Computed values

1. C20H16Cl4Cu4N4 (P-1): rVV10 lowest zone-centre optic mode frequency (negative when imaginary) 32.18 cm^-1